Computed values

At the r2SCAN level, Ga1 Ti5 (space group Cmmm) (+3% [001] uniaxial strain) shows a volume of 17 Å³/atom.
According to PET-MAD-S 1.6 (machine-learned potential), H4 La4 S2 Se1 Te1 (space group C2/m) (+1.6% (001) biaxial strain) has a volume of 20 Å³/atom.
According to SevenNet-l3i5 (machine-learned potential), Bi1 La1 Mg2 O6 (space group R-3) has a volume of 14 Å³/atom.
At the MS-PBEl level, Li1 Ta2 (space group P2_1/m) (at 20 GPa) shows a volume of 15 Å³/atom.